Simulation summary

rev-vdW-DF2 run on Mo(N(CH3)2)4 adsorbed on Mo(110) precovered with 9.1 NH per nm², supercell area of 1.75 nm² (remark: the layer rearranges into a higher form than its reference, and a lower one may exist) finished: d_min(Mo_ads-Mo_surf) = 2.77 Å, shortest N-Mo distance (adsorbate N, surface Mo) = 2.23 Å, d_max(Mo-N) within the adsorbate = 2.11 Å, d_max(C-N) within the adsorbate = 1.48 Å